First-principles data

compound, functional, density [g/cm³], energy above competing phases [meV/atom], cohesive energy [eV/atom], measured
monoclinic gallium(III) sulfide, r2SCAN, 3.56, -32, 3.70, "density 3.75 g/cm³, cohesive energy 3.92 eV per atom (heats of formation)"